PBEsol run on TiNbCN (space group P4/mmm) finished: elastic constant C13 = 117.6 GPa, elastic constant C33 = 692.0 GPa, elastic constant C44 = 168.4 GPa
PBEsol run on K2MnCoF6 (space group No. 123) (remark: not the ground state) finished: elastic constant C13 = 47.69 GPa, elastic constant C33 = 113.0 GPa, elastic constant C44 = 26.05 GPa, largest spin moment on one atom = 3.985 μB
PBE run on Be3CdS2Te2 (space group No. 160) finished: elastic constant C13 = 32.22 GPa, elastic constant C33 = 132.4 GPa, elastic constant C44 = 28.83 GPa
PBEsol run on Sc2GaAlO6 (space group P-6m2) finished: elastic constant C13 = 144.4 GPa, elastic constant C33 = 296.2 GPa, elastic constant C44 = 118.2 GPa
PBEsol run on ordered Mg0.5Zn0.5Se (space group No. 156) finished: elastic constant C13 = 36.73 GPa, elastic constant C33 = 96.24 GPa, elastic constant C44 = 15.38 GPa
LDA run on ordered Nb0.5Ta0.5Si (space group No. 123) finished: elastic constant C13 = 47.43 GPa, elastic constant C33 = 421.3 GPa, elastic constant C44 = 30.09 GPa, Poisson's ratio (Hill average) = 0.324, longitudinal speed of sound in a polycrystal = 5.601 km/s, transverse speed of sound in a polycrystal = 2.861 km/s
PBEsol run on TaCo2Al (space group No. 123) finished: elastic constant C13 = 163.4 GPa, elastic constant C33 = 325.6 GPa, elastic constant C44 = 125.2 GPa, Poisson's ratio (Hill average) = 0.303, longitudinal speed of sound in a polycrystal = 5.667 km/s, transverse speed of sound in a polycrystal = 3.010 km/s
PBE run on AlYO3 (space group No. 156) finished: elastic constant C13 = 40.14 GPa, elastic constant C33 = 49.05 GPa, elastic constant C44 = 36.11 GPa, Poisson's ratio (Hill average) = 0.262, longitudinal speed of sound in a polycrystal = 5.521 km/s, transverse speed of sound in a polycrystal = 3.134 km/s [experiment: AlYO3 (perovskite structure, Pnma): longitudinal speed of sound 8.12 km/s (polycrystal), transverse speed of sound 4.57 km/s (polycrystal)]